DFT results

According to transition-state theory on rev-vdW-DF2//r2SCAN+rVV10, the ligand transfer O* + POCl3 → O-POCl2* + Cl*, which hands Cl to a top Si atom (originally bonded to 4 O) on amorphous SiO2 with 1.4 free OH per nm² (1.45 nm² cell) (remark: not checked against measurements; a lower path may exist; one patch of a glass that a learned potential made; the site is in a strained three-membered ring; the surface is metastable, as it has a lower form) has a common logarithm of the reaction frequency per free site in s⁻¹ at 150 °C, gas supplied at 1 Torr of -17.9, a common logarithm of the reaction frequency per free site in s⁻¹ at 250 °C, gas supplied at 1 Torr of -14.5, a common logarithm of the reaction frequency per free site in s⁻¹ at 350 °C, gas supplied at 1 Torr of -12.1, a log10(k/s⁻¹) from the adsorbed state at 150 °C of -13.8, a log10(k/s⁻¹) from the adsorbed state at 250 °C of -8.8 and a log10(k/s⁻¹) from the adsorbed state at 350 °C of -5.5. At the transition-state theory on HSE06-D3(BJ)//r2SCAN+rVV10 level, the reaction SiH2Cl2 → SiH2Cl* + Cl* (dissociative adsorption) on Ge(100)-p(2×2) with tilted dimers and no adsorbates (cell cross-section 1.28 nm² parallel to the surface) (remark: r2SCAN+rVV10 missed its lab check on barriers; a barrierless path may exist) shows a log10 of the number of barrier crossings per second per free site from the gas at 1 Torr, 100 °C of 4.7, a log10 of the number of barrier crossings per second per free site from the gas at 1 Torr, 200 °C of 3.8, a log10 of the number of barrier crossings per second per free site from the gas at 1 Torr, 300 °C of 3.3, a log10 of the number of barrier crossings per second per free site from the gas at 1 Torr, 400 °C of 3.0, a log10(k/s⁻¹) from the adsorbed state at 100 °C of 8.3 and a log10(k/s⁻¹) from the adsorbed state at 200 °C of 8.9.